We ran r²SCAN on a freestanding 1.14-nm-thick (111)-oriented thin film of TaN (Fm-3m) (9 atomic layers, symmetric Ta termination) and found that its relaxed interlayer spacing (layers 1 and 2 from the top) is 1.172 Å, its relaxed interlayer spacing (layers 2 and 3 from the top) is 1.222 Å and its relaxed interlayer spacing (layers 3 and 4 from the top) is 1.281 Å.

When a freestanding 0.49-nm-thick (111)-oriented thin film of AlSc (Pm-3m) (5 atomic layers, symmetric Al termination) is calculated with r²SCAN (remark: partly reconstructed from the ideal cut; magnetic here, unlike the bulk, perhaps spuriously), the relaxed interlayer spacing (layers 1 and 2 from the top, negative as they have swapped) is -0.446 Å, the relaxed interlayer spacing (layers 2 and 3 from the top) is 1.601 Å and the relaxed interlayer spacing (layers 3 and 4 from the top) is 1.601 Å.

We ran r²SCAN on a freestanding 0.87-nm-thick (0001)-oriented thin film of TaSi₂ (P6₂22) (4-atomic-layer-thick film) and found that its relaxed interlayer spacing (layers 1 and 2 from the top) is 2.212 Å, its relaxed interlayer spacing (layers 2 and 3 from the top) is 2.197 Å and its relaxed interlayer spacing (layers 3 and 4 from the top) is 2.212 Å.

We ran r²SCAN on a freestanding 1.14-nm-thick (110)-oriented thin film of WSi₂ (I4/mmm) (slab of 5 atomic layers, ordered Cl adlayer (5.6 atoms/nm²) on the top surface) and found that its relaxed interlayer spacing (layers 1 and 2 from the top) is 2.252 Å, its relaxed interlayer spacing (layers 2 and 3 from the top) is 2.281 Å and its relaxed interlayer spacing (layers 3 and 4 from the top) is 2.273 Å.

When a freestanding 0.87-nm-thick (110)-oriented thin film of Al₃Ru₂ (I4/mmm) (4-atomic-layer-thick film) is calculated with r²SCAN, the relaxed interlayer spacing (layers 1 and 2 from the top) is 2.165 Å, the relaxed interlayer spacing (layers 2 and 3 from the top) is 2.170 Å and the relaxed interlayer spacing (layers 3 and 4 from the top) is 2.165 Å.

When a freestanding 3.04-nm-thick (111)-oriented thin film of ZrN (Fm-3m) (23 atomic layers, symmetric Zr termination) is calculated with r²SCAN (remark: magnetic here, unlike the bulk, perhaps spuriously), the relaxed interlayer spacing (layers 1 and 2 from the top) is 1.288 Å, the relaxed interlayer spacing (layers 2 and 3 from the top) is 1.276 Å and the relaxed interlayer spacing (layers 3 and 4 from the top) is 1.351 Å.